Computed values

Formula, Space group, Theory, Result
Tc2KO2F9, P2/c, r2SCAN+rVV10, m(Tc) 0.44 Bohr magnetons; m(O) -0.09 Bohr magnetons
ScVPd14, P4/mmm, r2SCAN, m(V) 1.63 Bohr magnetons
Mn2AgTlBr8, P-3, r2SCAN+U+rVV10, m(Ag) -0.37 Bohr magnetons; m(Mn) 4.26 Bohr magnetons
Sc2Ni9Sn, P4/mmm, r2SCAN, m(Sc) -0.07 Bohr magnetons
Cu2NaTeCl8, P-1, r2SCAN+U+rVV10, m(Cu) 0.32 Bohr magnetons
Rh4Cr, I4/m, r2SCAN, m(Cr) 2.74 Bohr magnetons; m(Rh) -0.30 Bohr magnetons
CmCoH6, R-3m, r2SCAN, local magnetic moment on Cm 6.47 Bohr magnetons; m(Co) 0.09 Bohr magnetons
MnAg3F8, C222, r2SCAN+U, m(Mn) 2.52 Bohr magnetons
Al2WV5, Pbam, r2SCAN, m(W) -0.06 Bohr magnetons
EuGdAl3O7, P21, r2SCAN, m(Eu) 6.74 Bohr magnetons; m(Gd) -6.86 Bohr magnetons
K4PaO5, P-1, r2SCAN, m(Pa) 0.06 Bohr magnetons
BeMnPaO5, C2/c, r2SCAN+U, m(Mn) 3.30 Bohr magnetons
KBa2Os3O12, R-3m, r2SCAN, m(Os) 0.13 Bohr magnetons
Zn2BaF7, Cmmm, r2SCAN, m(Zn) 0.14 Bohr magnetons
Ir3GdB2, P6/mmm, r2SCAN, m(Gd) 7.19 Bohr magnetons
Cs3CaV2O8, C2/m, r2SCAN, m(V) -0.06 Bohr magnetons